r2SCAN+rVV10 predicts that MeNH2 adsorbed on α-cristobalite SiO2(101) with 2.4 OSiMe3 and 2.4 OH per nm² (coverage 0.61 per nm², intact) (remark: distant slab atoms move, so it may depend on the cell's size; one of several forms of this termination) has a surface distortion energy of 0.31 eV, a deformation energy of the adsorbate of 0.01 eV, an interaction energy (E_int) of the distorted fragments, adsorbate and surface of -1.14 eV and an Ec^nl contribution to E_ads of -0.22 eV.